Crystal	Symmetry	System	Method	Result
CoPd5	No. 187	(0001) in-plane biaxial strain of +0.8%	vdW-DF	near-Fermi-level density of states (DOS, window half-width ≈ 0.2 eV) 1.449 states/eV per atom; spin polarization near E_F -35.90 %; largest on-site spin moment 1.990 μ_B
Te3As4	No. 166	(0001) in-plane biaxial strain of -1.2%	LDA	near-Fermi-level density of states (DOS, window half-width ≈ 0.2 eV) 0.115 states/eV per atom
Sc2W	No. 139	-	PBEsol	near-Fermi-level density of states (DOS, window half-width ≈ 0.2 eV) 1.462 states/eV per atom; average Fermi velocity 3.115 10⁵ m/s
bcc Pb	-	-	r2SCAN	near-Fermi-level density of states (DOS, window half-width ≈ 0.2 eV) 0.564 states/eV per atom; average Fermi velocity 13.66 10⁵ m/s